MgZn2O3 (C2221) by rigid-ion Morse (force field) => ΔE relative to the I4̄m2 configuration -0.446 meV/atom
CaMgNH (I41md) by PET-OMat-S (machine-learned potential) => ΔE relative to the I4̄m2 configuration -21.18 meV/atom
HfSnS₄ (#51) by PBE => ΔE relative to the I4̄m2 configuration 1.713 meV/atom
GeSc₂Te₄ (#66) by B3LYP (remark: doubtful: it includes the strain energy of another functional's geometry) => ΔE relative to the I4̄m2 configuration 4.240 meV/atom
In₃Sb₂As (#20) by PBE => ΔE relative to the I4̄m2 configuration -6.036 meV/atom
In₃P₂Sb (#20) by PBEsol0 (remark: doubtful: it includes the strain energy of another functional's geometry) => ΔE relative to the I4̄m2 configuration -11.82 meV/atom
Ti3Pt3Ge2Si (C2221) by PBEsol (remark: doubtful: it includes the strain energy of another functional's geometry) => ΔE relative to the I4̄m2 configuration -1.278 meV/atom
SnBi₂Te₄ (#67) by PET-OMAD-S (machine-learned potential) => ΔE relative to the I4̄m2 configuration -0.428 meV/atom
Ga₃PSb₂ (#21) by LDA => ΔE relative to the I4̄m2 configuration -8.272 meV/atom
InGa₂As₃ (#21) by PBE => ΔE relative to the I4̄m2 configuration -0.542 meV/atom
In₃PAs₂ (#20) by SCAN (remark: doubtful: it includes the strain energy of another functional's geometry) => ΔE relative to the I4̄m2 configuration -2.331 meV/atom
PbSi2Ge3 (I-4m2), Imm2 order by MACE-MPA-0 (machine-learned potential) => ΔE relative to the I4̄m2 configuration -0.001 meV/atom
In2GaSb3 (C2221) by revPBE+D3(BJ) (remark: doubtful: it includes the strain energy of another functional's geometry) => ΔE relative to the I4̄m2 configuration -6.854 meV/atom
Ga₃P₂As (#21) by PBE => ΔE relative to the I4̄m2 configuration -0.473 meV/atom
GeScInTe₄ (#67) by PBE (remark: doubtful) => ΔE relative to the I4̄m2 configuration -6.077 meV/atom
In₂AlAs₃ (#21) by PBE (remark: doubtful: it includes the strain energy of another functional's geometry) => ΔE relative to the I4̄m2 configuration -4.216 meV/atom
Al₃P₂As (#20) by r²SCAN+D3(BJ) (remark: doubtful: it includes the strain energy of another functional's geometry) => ΔE relative to the I4̄m2 configuration -1.671 meV/atom
In₂AlSb₃ (#20) by LDA (remark: doubtful: it includes the strain energy of another functional's geometry) => ΔE relative to the I4̄m2 configuration -4.838 meV/atom
Cd2HgTe3 (C222) by MACE-MPA-0 (machine-learned potential) => ΔE relative to the I4̄m2 configuration -0.026 meV/atom
KRbSeBr₆ (#129) by B3LYP (remark: doubtful: it includes the strain energy of another functional's geometry) => ΔE relative to the I4̄m2 configuration -0.635 meV/atom
Al₃PAs₂ (#20) by PBE+D4 (remark: doubtful: it includes the strain energy of another functional's geometry) => ΔE relative to the I4̄m2 configuration -2.336 meV/atom